Ru_6 on Si(111) terminated with 1 ML CH$_{3}$, counted as one CH$_{3}$ per top Si atom, unreacted with the surface by rev-vdW-DF2 (remark: the same calculation in r2SCAN+rVV10 missed its lab check; may include a change of the surface itself; an atom lies within the surface; the lowest form lies wholly beneath the top layer; the flat form isn't level) -> E(heaped or upright) − E(flat-lying) 0.91 eV
H$_{2}$O(aq) + Sc(OH)$_{2}$(NHScCl$_{2}$(H$_{2}$O))(H$_{2}$O)(aq) → Sc(OH)$_{2}$(NH$_{2}$)(H$_{2}$O)(aq) + ScCl$_{2}$(OH)(H$_{2}$O)(aq), undissociated molecules at 1 mol/L in pure water, no explicit solvent by ωB97M-V/SMD//B3LYP-D4 (remark: checked against only a few measurements) -> G(products) − G(reactants) at 25 °C -47.9 kJ/mol, ΔE$_{elec}$ of reaction -17.2 kJ/mol
post-reaction complex for the gas-phase ligand metathesis BH$_{2}$CH$_{3}$ + SiH$_{4}$ → BH$_{3}$ + SiH$_{3}$CH$_{3}$, singlet by ωB97X-D3(BJ) -> Si-C bond distance (bond that forms during the reaction) 1.86 Å, Mayer bond index of the Si-C bond that the reaction creates 1.15
monoclinic hafnia, Si$_{Hf}$-Ta$_{Hf}$ pair, charge 0, spin 1/2, about C1 symmetry, nucleus: O with 1 Si at 1.70 Å and 2 Hf at 2.13 Å, 1.7 Å from the atom with the most spin by DFT-HSE06 -> oxygen-17 hyperfine interaction tensor eigenvalue closest to zero -20.9 MHz, ¹⁷O principal hyperfine coupling constant (middle by magnitude) -21.5 MHz, principal component of A(¹⁷O) with the largest absolute value -43.5 MHz, core-polarization contribution to the ¹⁷O isotropic hyperfine coupling constant 5.35 MHz
O interstitial defect in amorphous In$_{2}$O$_{3}$, mean over sites by HISS + transition-state theory with r2SCAN prefactors (remark: a learned potential made the glass; not checked against measurements; it may sooner change its charge at most sites; a lower hop is often missed) -> log10 of the per-second rate at which the O–O bond moves to another pair of O by its lowest-barrier path, charge state 0, at 100 °C -9.6, log10 of the per-second rate at which the O–O bond moves to another pair of O by its lowest-barrier path, charge state 0, at 250 °C -3.2, log10 of the per-second rate at which the O–O bond moves to another pair of O by its lowest-barrier path, charge state 0, at 400 °C 0.4
amorphous oxide of Ga and Zn in the atomic ratio 1:5, Zn atom (neighbours O at 1.94, 1.97, 2.04 and 2.05 Å; nearest metal Ga at 3.18 Å; 5.08 Å from the defect) at an O vacancy holding one H (charge 0; as H on metal; the missing O was bonded to 2 Ga and 1 Zn; nearest metals Ga at 1.9 Å, Ga at 2.1 Å, Zn at 2.5 Å, Zn at 2.8 Å and Zn at 2.8 Å) by DFT-r2SCAN (remark: not checked against measurements; a learned potential made the glass; it may ionize in a larger cell; the isotropic part lacks core polarization; this form is never the stable one in HSE06) -> Fermi contact term a$_{iso}$ for ⁶⁷Zn 8.5 MHz, ⁶⁷Zn hyperfine principal value (smallest in magnitude) 8.1 MHz, zinc-67 principal hyperfine parameter A of intermediate magnitude 8.3 MHz, largest-magnitude principal value of the ⁶⁷Zn hyperfine tensor 9.1 MHz
zircon (ZrSiO$_{4}$), As$_{i}$ defect, with the pure elements as reservoirs by r2SCAN with HSE06 band edges (remark: a lower state may be missing; an unsure finite-size correction; the guest may have taken a host atom's site; not checked against measurements) -> midgap formation energy 6.74 eV, equilibrium charge state for a mid-gap Fermi level 3 e
α-quartz silica, Al$_{Si}$-Na$_{i}$ pair, in its lowest form at each charge by DD-r2SCAN (remark: not checked against measurements) -> lowest eigenvalue of the elastic dipole tensor in charge state 0 (positive for lattice expansion) 2.7 eV, second-largest principal component of the elastic dipole tensor for charge state 0 (positive if the defect expands the lattice) 4.5 eV, largest eigenvalue of the defect force-dipole tensor at charge 0 (positive when the defect expands the lattice) 9.5 eV
Al on Si's site near the interface of Si3N4 on the polar faces of Al0.25Ga0.75N, 2.6 Å into the amorphous Si3N4 from interface 1, the metal face, (0001), of Al0.25Ga0.75N against Si3N4, at a site bonded to 4 N by DFT-HSE06 (remark: one site in one model; shallow levels aren't counted; the defect moves or rebonds away from this site; a charge that is stable in HSE06 wasn't tried in r2SCAN) -> stable charge state q at E$_{F}$ = E$_{V}$ (Al$_{0.25}$Ga$_{0.75}$N) 2 e, equilibrium charge state with E$_{F}$ at the conduction band edge of Al$_{0.25}$Ga$_{0.75}$N -1 e
the reaction Ru(dmbd)(CO)3* → Ru(CO)3* + dmbd* on Ru(10-15), dmbd: 2,3-dimethylbutadiene by harmonic transition-state theory on r2SCAN+rVV10//rev-vdW-DF2 (remark: the same calculation in rev-vdW-DF2 missed its lab check on barriers; it probably has a faster way to split; DFT didn't follow the whole path) -> lg(k$_{fwd}$/s⁻¹) at 200 °C 8.0, lg(k$_{fwd}$/s⁻¹) at 300 °C 9.0, lg(k$_{fwd}$/s⁻¹) at 400 °C 9.7, common logarithm of the rate constant of the back reaction in s⁻¹ per site, at 300 °C and unit coverages -0.9
bond-breaking attack by aqueous H$_{2}$O$_{2}$, whose O–O bond stays intact, on the Ti–O bond of the Ti-silicate model cluster Ti(OH)$_{3}$–OSi(OH)$_{3}$, 3 further explicit waters, etchant at 1 mol/L, a path on which the metal first binds the new group by ωB97M-V/C-PCM//B3LYP-D4 (remark: this method missed its lab check; the change with temperature is unreliable; the metal has fewer neighbors than in many solids, so may react far more easily than its film; the metal may hold too few waters; ωB97M-V's barriers on metals are below measured ones; forms with a further bridge, which can be much lower, were left out) -> log10 k (Eyring, per bond, k in s⁻¹, 80 °C, 1 M etchant) 5.6
a free-standing (100) film of 6 cation layers cut from polar orthorhombic (Pca21) HfO2, polar axis c, 1×2 cell, bare, doped with 2 Nd for Hf and 1 O vacancy per 51 Å² cell, dopants in the second cation layer by r2SCAN on r2SCAN+rVV10 geometries (remark: not checked against measurements; the doped film is only metastable) -> Nd substitution energy, hexagonal Nd$_{2}$O$_{3}$ consumed and monoclinic HfO$_{2}$ produced 0.650 eV per Nd, ΔE$_{vac}$(doped) − ΔE$_{vac}$(undoped) with ΔE$_{vac}$ taken as dopant-side face minus far face -0.96 eV
amorphous oxide with a metal composition of In:Ga:Zn = 1:3:2, O atom (bonded to 2 Ga and 1 Zn; 3.35 Å from the defect) at an O vacancy (charge 0; the missing O was bonded to 2 In and 1 Ga; nearest metals In at 1.3 Å, In at 1.8 Å, Ga at 2.9 Å, Zn at 3.3 Å and Zn at 3.5 Å) by LAK on r2SCAN geometries (remark: such values missed their lab check; a learned potential made the glass) -> C_Q(¹⁷O) 4.65 MHz
the gas-phase dissociative electron attachment e⁻ + PdCpH → PdH + Cp⁻ by CCSD(T)//ωB97X-D3(BJ) (remark: not checked against measurements) -> 0 K thermochemical limit for the reaction 0.42 eV
3C-silicon carbide (F$\bar{4}$3m), Fe$_{Si}$ defect, 3C polytype, charge +1, spin 1/2, about D2d symmetry, nucleus: C with 1 Fe at 1.89 Å and 3 Si at 1.91 to 1.92 Å, 1.89 Å from the atom with the most spin, mean of 4 alike by r2SCAN on HSE06 geometries (remark: the ground state is unsure; may be spin-contaminated) -> spin density integrated over the atom's Voronoi cell -0.054 electrons
nickel monosilicide (Pnma), oxygen diffusing interstitially, in the slowest direction, along [100] by RPBE + harmonic transition-state theory on rescaled r2SCAN geometries and vibrations (remark: not checked against measurements) -> log₁₀ D (D in m²/s) at 100 °C -17.1, log₁₀ D (D in m²/s) at 400 °C -12.3, log₁₀ D (D in m²/s) at 800 °C -10.2, Arrhenius activation energy E$_{a}$ of diffusion at 400 °C 0.78 eV, common logarithm of the diffusion frequency factor D₀ in m²/s at 400 °C -6.5